With GAM, we obtain for ordered Cs0.5Li0.5I [P4/nmm] (under uniaxial strain of -1.5% in the [001] direction) (remark: without LO-TO splitting) a highest zone-center phonon of 325 cm-1.

Calculations on Sr3SSe2 [P-3m1] (under uniaxial strain of -0.5% in the [1-100] direction) with DFT (PBEsol) (remark: without LO-TO splitting) yield a highest zone-center phonon of 232 cm-1.

Calculations on Cs4H4TeS3 [Cm] (on the lattice of Rb4H4TeS3) with hybrid DFT (HSE06) (remark: without LO-TO splitting) yield a highest zone-center phonon of 4285 cm-1.

Calculations on Ru4NiPdAl4 [Amm2] (under uniaxial strain of -0.5% in the [001] direction) with DFT (PBEsol) (remark: without LO-TO splitting) yield a highest zone-center phonon of 371 cm-1.

With PET-MAD-S 1.6 (machine-learned potential), we obtain for AgInTe2O8 [C2/m] (remark: doubtful: it relaxed to a cell whose proportions differ from the given one's by over 8%; without LO-TO splitting) a highest zone-center phonon of 825 cm-1.

With vdW-DF3-opt2, we obtain for Mo3Rh2Pt [P-6m2] (remark: without LO-TO splitting) a highest zone-center phonon of 210 cm-1.

With PET-MAD-S 1.6 (machine-learned potential), we obtain for CsSnCl2Br [Cm] (remark: without LO-TO splitting) a highest zone-center phonon of 87 cm-1.

With DFT (PBEsol), we obtain for Ti3InN [Pm-3m] ((001) in-plane biaxial strain of -2%) (remark: without LO-TO splitting) a highest zone-center phonon of 651 cm-1.